| formula | system | functional | Bader charge of the reacting Si atom at the transition state [e] | Bader charge of the reacting N atom at the transition state [e] | Bader charge of the reacting F atom at the transition state [e] | Bader charge of the reacting H atom at the transition state [e] |
|---|---|---|---|---|---|---|
| SiO2(101) (α-cristobalite) with a surface hydroxyl density of 4.9 nm⁻² in the form of single silanols | etch step (*NH)(*O)2SiF + HF(g) → (*O)2SiF2···*NH2 (HF adding across the Si-N back bond; NH in place of one of the site's O neighbours), simulation cell with a 1.63 nm² cross-section parallel to the surface | r2SCAN+rVV10 | 3.34 | -1.87 | -0.79 | 0.60 |